Simulation summary

Task: estimate the PET-MAD-S 1.6 (machine-learned potential) result for La2Mo2C3 in C2/m (remark: without LO-TO splitting).
Answer: highest zone-center phonon 559 cm⁻¹

Q: What does r2SCAN give for Mn2Fe3Al3 in Immm (remark: without LO-TO splitting)?
A: The highest zone-center phonon is 436 cm⁻¹.